Task: estimate the r²SCAN result for MgZn3Te4 in P-43m.
Answer: cell volume per atom 30 Å3/atom